DFT results

InGa4AlN6 [#156], -3% strain along the [0001] axis, no transverse cell relaxation | GGA-PBEsol | mean distance to the nearest neighbour 1.918 Å | shortest distance from Al to its first shell of neighbours 1.863 Å | longest distance from Al to its first shell of neighbours 1.930 Å
3C-SiC [F-43m], -1.2% uniaxial strain along [001] | MACE-MPA-0 (machine-learned potential) | energy relative to the unstrained cell 1.160 meV/atom | uniaxial stress, positive in tension -2.907 GPa
TaWC2 [#166], +1.2% axial strain in the [1-100] direction | rev-vdW-DF2 (remark: doubtful: the k-mesh, or the interpolation on it, may be too coarse) | density of states within about 0.2 eV of the Fermi level 0.381 states/eV per atom
α-elemental iron, (001)-plane biaxial strain: +3%, cell clamped out of plane | LDA | density of states within about 0.2 eV of the Fermi level 1.036 states/eV per atom | mean Fermi velocity 4.000 10⁵ m/s | spin polarisation near the Fermi level 39.51 % | largest spin moment on one atom 2.037 μB | energy relative to the unstrained cell 29.40 meV/atom | mean in-plane stress, positive in tension 14.22 GPa; vs lab value: unstrained Fe (Im-3m): ordered moment 2.18 μB (for Fe, spin moment, 3d plus 4s, neutron diffraction)